r2SCAN meta-GGA gives GeSiS2Se2 (P1) (P1 order with 67% unlike pairs) an E_rel (reference: C2 ordering, 67% unlike pairs) of 0.299 meV/atom.
GGA-PBE predicts that SnGe2O6 (C2) (C2 order with 33% unlike pairs) has an E_rel (reference: C2 ordering, 67% unlike pairs) of 8.909 meV/atom.
MS2 gives Al2CdSe2Te2 (Ama2) (C2 order with 50% unlike pairs) (remark: doubtful: it includes the strain energy of another functional's geometry) an E_rel (reference: C2 ordering, 67% unlike pairs) of 49.70 meV/atom.